DFT results

We ran DFT (PBEsol) on a (010)-oriented orthorhombic Fe<sub>2</sub>GeO<sub>5</sub> surface (space group Cmcm) (9.8-Å-thick slab) and found that its electron work function is 5.93 eV.

We ran TM on a (110)-oriented tetragonal BeZnTe<sub>2</sub> surface (space group I-42d) (4.1-Å-thick slab) and found that its E<sub>vac</sub> − E<sub>VBM</sub> is 5.63 eV.